Simulation summary

According to PBE+D3, a neutral O vacancy in α-quartz SiO2 [P3121] (27-atom cell, O-rich) (remark: doubtful: it includes the strain energy of another functional's geometry) has a defect formation energy of 5.46 eV. At the r2SCAN level, a neutral niobium monovacancy (v_{Nb}) in rhombohedral NbVC2 [R-3m, rhombohedral] (pure-element reservoirs, 28-atom supercell) (remark: doubtful: it includes the strain energy of another functional's geometry) shows a defect formation energy of 4.12 eV. At the r2SCAN level, a neutral Te vacancy (next to 3 Ge and 3 Y) in YGe2InTe5 [P3m1] (36-atom cell, from the pure elements) (remark: doubtful: it includes the strain energy of another functional's geometry) shows a defect formation energy of 2.66 eV. According to PBE, a neutral arsenic-on-gallium antisite (As_{Ga}) in trigonal ordered In0.5Ga0.5As [P3m1, trigonal] (pure-element reservoirs, 36-atom supercell) has a defect formation energy of 1.55 eV. According to PET-OMAD-S (machine-learned potential), neutral carbon at an interstitial site (C_{i}) in tetragonal WMo5 [P4/mmm, tetragonal] (24-atom cell, Mo-rich growth conditions) has a defect formation energy of 1.56 eV. At the r2SCAN level, a neutral tin monovacancy (V_{Sn}) (next to 1 Si and 3 Sn) in rhombohedral ordered Sn0.5Ge0.25Si0.25 [R3m, rhombohedral] (pure-element reservoirs, 28-atom supercell) (remark: doubtful: it includes the strain energy of another functional's geometry) shows a defect formation energy of 1.10 eV. At the PET-OMAD-S (machine-learned potential) level, a neutral zirconium-on-germanium antisite (Zr_{Ge}) in orthorhombic ZrTiGe2Si2 [F222, orthorhombic] (pure-element reservoirs, 36-atom supercell) shows a defect formation energy of 0.65 eV. At the LDA level, a neutral palladium-on-silicon antisite (Pd_{Si}) (site 2 of 2) in trigonal dipalladium silicide [P31m, trigonal] (27-atom cell, Pd-rich growth conditions) shows a defect formation energy of 1.92 eV. According to PBEsol, a neutral germanium self-interstitial (Ge_{i}) in cubic ordered Ge0.125Si0.875 [P-43m, cubic] (32-atom cell, Ge-rich growth conditions) (remark: doubtful: it includes the strain energy of another functional's geometry) has a defect formation energy of 3.30 eV. According to PBEsol+D3(BJ), a neutral Al-on-Ga antisite (site 2 of 2) in GaAlN2 [P3m1] (32-atom cell, from the pure elements) (remark: doubtful: it includes the strain energy of another functional's geometry) has a defect formation energy of -1.80 eV. At the SevenNet-l3i5 (machine-learned potential) level, a neutral O vacancy (site 3 of 6) in GaAlO3 [P1] (30-atom cell, from the pure elements) shows a defect formation energy of 3.87 eV. At the MACE-MPA-0 (machine-learned potential) level, a neutral oxygen monovacancy (V_{O}) (next to 1 Ga and 3 In) in trigonal ScInGa2O6 [P3m1, trigonal] (pure-element reservoirs, 30-atom supercell) shows a defect formation energy of 4.40 eV. At the PBEsol level, a neutral Ca vacancy (10-fold site) in anti-Ruddlesden-Popper Ca4Sb2O [I4/mmm] (35-atom cell, from the pure elements) shows a defect formation energy of 3.95 eV. According to PET-OMat-S+D3(BJ) (machine-learned potential), a neutral zinc monovacancy (V_{Zn}) in chalcopyrite zinc germanium diphosphide [I-42d, tetragonal] (pure-element reservoirs, 32-atom supercell) has a defect formation energy of 2.72 eV. At the rev-vdW-DF2 level, a neutral selenium monovacancy (V_{Se}) (site 3 of 3) in monoclinic Ta2PdSe6 [C2/m, monoclinic] (pure-element reservoirs, 27-atom supercell) shows a defect formation energy of 2.73 eV. At the PET-OMat-S (machine-learned potential) level, a neutral platinum-on-cadmium antisite (Pt_{Cd}) in tetragonal YPtCd [I4mm, tetragonal] (pure-element reservoirs, 27-atom supercell) shows a defect formation energy of -1.09 eV. According to RPBE, a neutral Mo-on-Cu antisite (6-fold site) in Cu2SnMoS6 [R3] (30-atom cell, from the pure elements) (remark: doubtful: it includes the strain energy of another functional's geometry) has a defect formation energy of -0.84 eV. According to TPSS, neutral copper at an interstitial site (Cu_{i}) in orthorhombic CsAuSe [Cmcm, orthorhombic] (pure-element reservoirs, 24-atom supercell) (remark: doubtful: it includes the strain energy of another functional's geometry) has a defect formation energy of 2.29 eV. According to r2SCAN, a neutral magnesium-on-silicon antisite (Mg_{Si}) in tetragonal Mg2SnSiN4 [I-4, tetragonal] (pure-element reservoirs, 40-atom supercell) (remark: doubtful: it includes the strain energy of another functional's geometry) has a defect formation energy of 5.96 eV. At the PET-OMat-S+D3(BJ) (machine-learned potential) level, a neutral selenium monovacancy (V_{Se}) in hexagonal tungsten(IV) selenide [P63/mmc, hexagonal] (24-atom supercell at -3% equibiaxial strain parallel to (0001), Se-rich growth conditions) shows a defect formation energy of 3.01 eV. According to r2SCAN, a neutral vacancy (V_{C}) in 3R graphite (carbon) (pure-element reservoirs, 32-atom supercell) (remark: doubtful: it includes the strain energy of another functional's geometry) has a defect formation energy of 8.26 eV. When C (graphite, P63/mmc) is measured, the vacancy formation energy is 7 eV (experimental estimate). According to PBEsol, a neutral Ta vacancy in TaNbC [P3m1] (27-atom cell, from the pure elements) has a defect formation energy of 5.24 eV. At the WC level, a neutral tellurium-on-selenium antisite (Te_{Se}) in rhombohedral TlBiSeTe [R3m, rhombohedral] (pure-element reservoirs, 28-atom supercell) shows a defect formation energy of 0.44 eV. At the PBE level, neutral hydrogen at an interstitial site (H_{i}) in tetragonal Hf2Au [I4/mmm, tetragonal] (27-atom supercell at -0.75% equibiaxial strain parallel to (001), Hf-rich growth conditions) (remark: doubtful: it includes the strain energy of another functional's geometry) shows a defect formation energy of -0.27 eV. At the PET-OMAD-S (machine-learned potential) level, a neutral carbon monovacancy (V_{C}) (next to 2 Hf and 4 Zr) in orthorhombic ordered Hf0.5Zr0.5C [Pmmn, orthorhombic] (pure-element reservoirs, 32-atom supercell) shows a defect formation energy of 1.34 eV. According to PBE, a neutral germanium monovacancy (V_{Ge}) (site 1 of 6) in monoclinic SnSi5Ge6 [Pm, monoclinic] (pure-element reservoirs, 24-atom supercell) has a defect formation energy of 2.94 eV. At the LDA level, a neutral selenium monovacancy (V_{Se}) (next to 3 Ta) in hexagonal TaMoSe4 [P-6m2, hexagonal] (pure-element reservoirs, 24-atom supercell) (remark: doubtful: it includes the strain energy of another functional's geometry) shows a defect formation energy of 3.12 eV. At the PBE level, a neutral Si-on-W antisite (site 2 of 3) in WSiC2 [P3m1] (48-atom cell, from the pure elements) shows a defect formation energy of -0.61 eV. According to PBEsol, a neutral sulfur monovacancy (V_{S}) in thallium indium sulfide-II (pure-element reservoirs, 28-atom supercell) has a defect formation energy of 2.39 eV. According to r2SCAN, a neutral F vacancy in ZnF2 [Pbcn] (24-atom cell, F-rich) has a defect formation energy of 5.78 eV. According to PBE, neutral hydrogen at an interstitial site (H_{i}) in face-centered cubic gold (pure-element reservoirs, 27-atom supercell) (remark: doubtful) has a defect formation energy of 0.59 eV. At the PBE level, a neutral lithium-on-silver antisite (Li_{Ag}) (8-fold site) in orthorhombic LiAg3O2 [Ibam, orthorhombic] (pure-element reservoirs, 24-atom supercell) shows a defect formation energy of -2.19 eV.